Calculated properties

With RPBE//r2SCAN+rVV10, we obtain for the etch step (*N)2(*NH)Si(OH) + H2O(g) → (*N)2Si(OH)2···*NH2 (H2O adding across the Si-N back bond (to *NH), with a neighbouring group of the surface as the proton's relay) on a-Si3N4 with 4.3 NH2/nm² and 4.3 NH/nm² (Si site, starting neighbours O 1.64 Å, N 1.71 Å, N 1.79 Å, N 1.86 Å, 1.16 nm² surface cell) (remark: r2SCAN+rVV10 missed its lab check on barriers; its edge-sharing tetrahedra may be unusually reactive; one patch of a glass that a learned potential made; one site of one small amorphous model; other bonds change too; the surface is metastable, as it has a lower form) an activation energy Ea with respect to the adsorbed reactant state of 2.55 eV, a ΔE‡ measured from the separated reactants of 2.27 eV and a reverse activation energy of 4.36 eV. Calculations on the etch step (*Si)2(*SiH)SiH + I(g) → (*Si)2(*SiH)Si• + HI(g) (I• taking H) on dimerized Si(100)-(2×1) with one terminal Si-H bond per dimer atom (cell area 1.18 nm²) with rev-vdW-DF2//r2SCAN+rVV10 (remark: r2SCAN+rVV10 missed its lab check on barriers; a lower path may exist; semilocal DFT tends to lower or remove radicals' barriers; the gas has taken charge in one state, which semilocal DFT tends to put too low; the products lie above the transition state; the saddle covers only part of the step) yield an activation energy Ea with respect to the adsorbed reactant state of 0.19 eV and an effective barrier (largest energy rise from an earlier to a later state along the pathway, including desorption) of 0.84 eV. With RPBE//r2SCAN+rVV10, we obtain for the etch step (*Ge)(*Si)GeH2 → the surface without it + GeH2(g) (GeH2 leaving; once the site has reacted with 1 H2) on Si0.5Ge0.5(100)-(2×1):H (one H per dimer atom) (at the Ge that starts bonded to H at 1.53, H at 1.54, Si at 2.39 and Ge at 2.43 Å, whose 2.39 Å bond breaks, whose 2.43 Å bond breaks, 1.22 nm² cell) (remark: r2SCAN+rVV10 missed its lab check on barriers; no saddle was found; one random arrangement of the alloy) a ΔE‡ of 2.94 eV. Calculations on the ligand transfer F* + B(CH3)3 → CH3* + BF(CH3)2, which hands CH3 to a top Al atom (originally bonded to 5 F) on α-AlF3(01-12) at its fivefold-coordinated site (1.92 nm² supercell) with ωB97M-V//r2SCAN+rVV10 (remark: r2SCAN+rVV10 missed its lab check on barriers) yield an energy barrier from the adsorbed state of 0.70 eV, an energy of the TS referenced to the separated reactants of 0.00 eV, an ETS − E_products(ads) of 0.17 eV and an overall activation energy with desorption included, taken as the largest climb from any state to a later one of 1.90 eV. Calculations on the reaction O-H* + AlEt3 → O-AlEt2* + C2H6 (first ligand exchange) on hydroxylated monoclinic HfO2(001), with 7.6 bridging OH per nm² (1.06 nm² cell) with rev-vdW-DF2//r2SCAN+rVV10 (remark: r2SCAN+rVV10 missed its lab check on barriers) yield a reaction barrier with respect to the adsorbed initial state of 0.23 eV, an E(TS) − E(separated reactants) of -1.42 eV, a transition-state energy relative to the adsorbed products of 1.02 eV and an effective barrier with desorption included (largest climb from any state to a later one along the reaction path) of 0.23 eV. Calculations on the reaction O-W(NtBu)2(NMe2)* + H2O2 → O-W(NtBu)2(OOH)* + HNMe2 (co-reactant's ligand exchange; following O-H* + W(NtBu)2(NMe2)2 → O-W(NtBu)2(NMe2)* + HNMe2; the grafted W is bonded to one O of the surface) on α-cristobalite SiO2(101) surface with 4.9 single silanol groups/nm² (cell area 1.63 nm²) with r2SCAN+rVV10 (remark: this method missed its lab check on barriers) yield a reaction barrier with respect to the adsorbed initial state of 0.46 eV, an E(TS) − E(separated reactants) of -0.34 eV, a transition-state energy relative to the adsorbed products of 0.76 eV and an effective barrier with desorption included (largest climb from any state to a later one along the reaction path) of 1.01 eV. Calculations on the etch step CF3I(g) → CF3 (on 1 O) + I (on 1 Al), with the surface's O-Al and O-Al formed (CF3I breaking its C-I bond) on α-Al2O3 (0001) surface without adsorbates (cell area 1.37 nm²) with RPBE//r2SCAN+rVV10 (remark: not checked against measurements; the saddle may be that of another motion) yield an activation energy Ea with respect to the adsorbed reactant state of 2.10 eV, a ΔE‡ measured from the separated reactants of 2.06 eV and a reverse activation energy of 2.50 eV. Calculations on the etch step (*Ge)GeH2F + H(g) → *Ge• + GeH3F(g) (H• breaking the last Ge-Ge back bond) on H-terminated Ge(111) with one H per top-layer Ge atom (1.25 nm² supercell) with r2SCAN+rVV10 (remark: this method missed its lab check on barriers; semilocal DFT tends to lower or remove radicals' barriers) yield an energy barrier from the adsorbed state of 0.04 eV, an energy of the TS referenced to the separated reactants of 0.00 eV, an ETS − E_products(ads) of 1.25 eV and an overall activation energy with desorption included, taken as the largest climb from any state to a later one of 0.24 eV. Calculations on the reaction TiCl4 → TiCl3* + Cl* (dissociative adsorption) on bare m-WO3(001) (1.08 nm² supercell) with HSE06-D3(BJ)//r2SCAN+rVV10 (remark: r2SCAN+rVV10 missed its lab check on barriers) yield an energy barrier measured from the adsorbed state of 0.54 eV, an apparent barrier referenced to separated reactants of -0.54 eV, a reverse activation energy of 0.15 eV and an overall activation energy, largest rise from any state to a later one of 0.54 eV. Calculations on the reaction Ga(C2H5)3(g) + H* → Ga(C2H5)2* + C2H6(g) (exchange with a surface group; the molecule's C atom bonds to the surface group's H atom, and the rest of the molecule stays on the surface) at a surface N atom on H-terminated InN(000-1) (H-covered to 0.75 monolayer, 1.30 nm² periodic surface cell) with HSE06-D3(BJ)//r2SCAN+rVV10 (remark: not checked against measurements) yield an energy barrier measured from the adsorbed state of 1.53 eV, an apparent barrier referenced to separated reactants of -0.65 eV and a barrier for the back reaction of the adsorbed products of 0.73 eV. Calculations on the reaction PH3(g) → PH2* + H* (dissociative adsorption) at two neighbouring top atoms (bare Si and bare Si) on otherwise H-covered 4H-SiC(0001) (0.98 nm² cell) with r2SCAN+rVV10 (remark: this method missed its lab check on barriers; a spin crossing wasn't calculated) yield an energy barrier measured from the adsorbed state of 0.08 eV and a reverse activation energy of 2.31 eV. With r2SCAN+rVV10, we obtain for the ligand transfer O* + GeF4 → O-GeF3* + F*, which hands F to a top Mg atom (originally bonded to 5 O) on clean (100) surface of MgO (1.41 nm² supercell) (remark: not checked against measurements; a lower path may exist; the saddle may be that of another motion) an energy barrier from the adsorbed state of 2.29 eV, an energy of the TS referenced to the separated reactants of -0.18 eV and a reverse activation energy of 0.03 eV.